DFT results

methylated amorphous SiO2 (a model of SiOCH), with 2.8 Si-CH3 and 1.4 OH per nm², reaction OH* + MeSH → SMe* + H2O (MeSH = methanethiol), 1.45 nm² cell, gas at 10 Pa; transition-state theory on ωB97M-V//r2SCAN+rVV10 (remark: r2SCAN+rVV10 missed its lab check on sticking probabilities; one patch of a glass that a learned potential made; the slab may have a lower form; with estimated vibrations); Arrhenius activation energy of the reaction from the adsorbed state at 250 °C 1.69 eV; log10[k(250 °C)/s⁻¹] for the adsorbed precursor state reacting -5.1; decadic logarithm of the reverse reaction rate constant, k in s⁻¹, at 250 °C 3.2; base-10 logarithm of the reactive sticking coefficient, 250 °C -16.5